{"compound": "SnCuPdSc", "space_group": "No. 216", "system": "Si-for-Sn substitution (Si_Sn), 1 in 8", "method": "OFR2", "remark": "doubtful: it includes the strain energy of another functional's geometry", "substitutional energy [eV]": 0.2}
{"compound": "Mn6MoTi5", "space_group": "No. 71", "method": "PET-OMat-S (machine-learned potential)", "lowest optical phonon frequency at Γ (imaginary shown as negative) [cm-1]": 149.9}
{"compound": "wolframite InTaO4", "space_group": "P2/c", "system": "La substituting for Ta, 1 in 4", "method": "GAM", "M_tot per cell [μ_B]": 2, "largest local spin magnetic moment μ_spin [μ_B]": 0.329}
{"compound": "chalcopyrite SnZnAs2", "space_group": "No. 122", "system": "Si-for-Sn substitution (Si_Sn), 1 in 8", "method": "DFT (PBEsol)", "substitutional energy [eV]": 0.1}